Calculated properties

binary-encounter-Bethe (BEB) theory on G0W0 levels//ωB97X-D3(BJ) run on gaseous SbH2(OtBu), name: (tert-butoxo)dihydridoantimony (remark: not checked against measurements) finished: electron impact energy at maximum σ_ion = 70 eV
HSE06 hybrid DFT run on CuAu-I AlGaAs2, Ni substituting for Al (NiAl), alloy with ordered site occupancies (remark: this method missed its lab check on levels) finished: ZPL position for electron capture by a center of charge 0 = 1.47 eV
HSE06 on r²SCAN geometries run on amorphous In-Ga-Zn oxide (In:Ga:Zn = 1:3:6), O atom (bonded to 1 In, 1 Ga and 2 Zn; 3.52 Å from the defect) (the lower in coupling of 2 such) at interstitial H (charge +1; as a hydroxyl; nearest metals Ga at 2.4 Å, Ga at 2.5 Å, Zn at 2.8 Å, In at 3.4 Å and Zn at 3.5 Å) (remark: such values missed their lab check; a learned potential made the glass) finished: electric quadrupole coupling constant C_Q of the O-17 nucleus = -4.44 MHz
r²SCAN on r²SCAN+rVV10 geometries run on pristine platinum (111) substrate, O atom (in CO; bonded to C) of the adsorbed product of the step Ni(CO)4 → Ni(CO)3* + CO*, areal coverage of 0.94 per square nanometer (remark: the program warned about the relaxation's electronic state; the product may have lower forms) finished: ground-state Bader charge of O = -1.09 e, atoms-in-molecules (AIM) charge on O with the core vacancy present and its charge counted = -0.72 e, gain in QTAIM electron population of the adsorbate due to the core hole (exaggerates the charge transfer) = 0.90
r²SCAN+rVV10 run on a rearranged form of hydroxylated tetragonal SrTiO3(001), SrO-ended, with OH that bridge two Sr and lattice OH, after replacing 1.7 OH per nm² by Cl, 1.21 nm² cell finished: mean QTAIM (Bader) atomic charge of added Cl bonded to 2 Sr = -0.81 e, mean bonded Cl-Sr interatomic distance, added Cl attached to 2 Sr = 2.965 Å
HSE06-D3(BJ) on r²SCAN+rVV10 geometries run on bilayer of MoSiGeN4 (N-Ge-N-Mo-N-Si-N from the bottom) on WSi2N4 midway between AbBcBbA BaAcAaB and AbBcBbA CbBaBbC stacking, sites labeled bottom to top, uppercase for anions and lowercase for cations, strained to the same lattice parameter (remark: not checked against measurements; sensitive to the layer spacing, which this method didn't relax) finished: energy relative to AbBcBbA BaAcAaB stacking = 47.27 meV per unit cell
DD-PBE0 on r²SCAN geometries run on interstitially incorporated Ga in amorphous La2Si2O7, charge state +3, averaged over cells (remark: not checked against measurements; a learned potential made the glass; a lower path may be missing) finished: barrier for 10 Å migration out of its deepest site = 3.40 eV
DLPNO-CCSD(T)/CBS//B3LYP-D4 plus ωB97M-V/SMD solvation run on aqueous cleavage of the Si-C bond of SiF3-C≡CH (a cluster model of a low-k film, as made or after a plasma) by OH⁻, 3 extra explicit H2O, [etchant] = 1 M, associative pathway (remark: this method missed its lab check) finished: ΔGRC relative to isolated reactants (T = 25 °C) = 29.5 kJ/mol, free energy of intermediate 1 (adduct) at 25 °C with respect to the separated reactants = -82.4 kJ/mol, Gibbs energy of the second transition state relative to the separated reactants (Si-C breaks, 25 °C) = 3.7 kJ/mol, ΔG(IM2) relative to isolated reactants (bond cleaved, new group on central atom, T = 25 °C) = -10.6 kJ/mol, relative free energy of the product complex (PC) at 25 °C, with the sum of the isolated reactants set to zero = -141.1 kJ/mol